Simulation summary

vdW-DF-cx run on monoclinic W3NbS3Se5 in Cm, #8, neutral missing Se atom (v(Se)) (site 5 of 5), vs. pure elements, 24 atoms/cell (remark: doubtful: it includes the strain energy of another functional's geometry) finished: defect formation energy = 2.76 eV
PBEsol run on monoclinic GaAu5Sc6 in C2/m, #12, neutral missing Au atom (v(Au)) (8-fold site), vs. pure elements, 36 atoms/cell finished: defect formation energy = 1.92 eV
SevenNet-0 (machine-learned potential) run on ferroelectric NbLiO3, neutral F at an interstitial site (F(i)), vs. pure elements, 40 atoms/cell finished: defect formation energy = 0.35 eV
HSE06 run on Ti3Nb2Al2C3 in R-3m, neutral C vacancy (next to 3 Nb and 3 Ti), 40-atom cell, from the pure elements (remark: doubtful: it includes the strain energy of another functional's geometry) finished: defect formation energy = 2.25 eV
r2SCAN run on cubic MnCrVGe in F-43m, #216, neutral antisite vanadium on the Ge sublattice, vs. pure elements, 32 atoms/cell (remark: doubtful) finished: defect formation energy = -0.47 eV
LAK run on tetragonal Al2AgLiS4 in I-42m, #121, neutral antisite Al on the Ag sublattice (Al(Ag)), vs. pure elements, 40 atoms/cell (remark: doubtful: it includes the strain energy of another functional's geometry) finished: defect formation energy = 2.65 eV
r2SCAN run on monoclinic Ni5Pd3Ge4 in Pm, #6, neutral missing Ni atom (v(Ni)) (next to 5 Ge, 4 Ni and 4 Pd), vs. pure elements, 24 atoms/cell finished: defect formation energy = 0.56 eV
rVV10 run on tetragonal Mo3WN2 in P-4m2, #115, neutral missing Mo atom (v(Mo)) (site 2 of 3), vs. pure elements, 24 atoms/cell (remark: doubtful: it includes the strain energy of another functional's geometry) finished: defect formation energy = 0.73 eV
HSE06 run on hexagonal AlGaZr6 in P-6m2, #187, neutral missing Zr atom (v(Zr)) (site 2 of 2), vs. pure elements, 24 atoms/cell (remark: doubtful: it includes the strain energy of another functional's geometry) finished: defect formation energy = 2.02 eV
GAM run on trigonal Mo5V3N8 in P-3m1, #164, neutral missing Mo atom (Va(Mo)) (site 2 of 3), vs. pure elements, 32 atoms/cell (remark: doubtful: it includes the strain energy of another functional's geometry) finished: defect formation energy = 0.09 eV
HSE06+D3(BJ) run on monoclinic Te3Se4 in C2/m, #12, neutral missing Se atom (v(Se)) (3-fold site), 35-atom cell, Te-rich growth conditions (remark: doubtful: it includes the strain energy of another functional's geometry) finished: defect formation energy = 1.00 eV
r2SCAN+D4 run on monoclinic HgCd2MgS4 in Pm, #6, neutral missing Hg atom (v(Hg)), vs. pure elements, 32 atoms/cell finished: defect formation energy = 3.52 eV